Ti3Ir [Immm, #71]; vdW-DF2; E_f -0.58 eV atom⁻¹
RhGe2 [Fm-3m, #225], on the lattice of RhSn2; PET-OMAD-S (machine-learned potential); lowest zone-center optical phonon frequency (negative if imaginary) 78.52 cm-1
germanium diselenide [I4/mcm, #140]; r2SCAN; theoretical density 5.667 g/cm³; average nearest-neighbor distance 2.581 Å; lattice parameter a 6.177 Å; c-axis lattice parameter 7.084 Å; mean distance between the germanium site and the 8 closest atoms 2.982 Å [measured: GeSe2 (amorphous): density 4.22 g/cm³]
MnFe [Pmmn, #59]; MEAM (force field); mean atomic volume 12.1 A^3/atom
InAl2P3 [P3m1, #156]; GFN1-xTB (tight binding); mean atomic volume 23.1 A^3/atom
Ir2NiAgAl4 [Cmmm]; HSE06; E_f -0.74 eV atom⁻¹
Li2H6PtO6 [P-3, #147]; GW (G0W0@HSE06); calculated E_gap 6.12 eV
Al4SiC4 [P63mc, #186]; PBEsol (remark: without LO-TO splitting); ω_max(Γ) 888 cm-1
Ba2Lu2O5 [P4/mmm, #123]; HSE06; calculated smallest valence-to-conduction band gap at the same k-point 3.428 eV
Ag2CdSiO4 [I-42m], on the lattice of Ag2ZnSiO4; r2SCAN+rVV10; calculated E_gap 0.68 eV
ZrMoS4 [Pm]; HSE06+D3(BJ); mean atomic volume 18.5 A^3/atom
face-centered cubic silver, +0.8% uniaxial strain along [111]; AM05; calculated E_gap 0.00 eV [measured: unstrained Ag (Fm-3m): band gap 0 eV (a metal, no gap)]